First-principles data

## amorphous phase of In-Ga-Zn-O with 4:2:3 cation stoichiometry, O atom (bonded to 3 In and 1 Zn; 2.47 Å from the defect) at interstitial H (charge -1; as H on metal; nearest metals Ga at 1.8 Å, In at 1.8 Å, Zn at 2.5 Å, In at 2.8 Å and Ga at 2.8 Å)
HSE06 on r²SCAN geometries results
remark: such values missed their lab check; a learned potential made the glass; usually not the lowest form at this charge
¹⁷O NMR quadrupolar coupling parameter C_Q: 1.69 MHz

## O vacancy in the vicinity of the a-InGaZnO4/a-SiO2 interface, 1.2 Å into the amorphous InGaZnO4 from interface 2, total charge +2, reaction: H in the O vacancy + H on a nearby anion → the vacancy + H2
HSE06 results
remark: one path at one site in one model; the bonds that change differ from those named; an end point may not be fully relaxed; may include a change elsewhere in the stack; more than one step, with one saddle converged; the path dips below its end; not checked against measurements
activation energy of the reverse reaction: 0.74 eV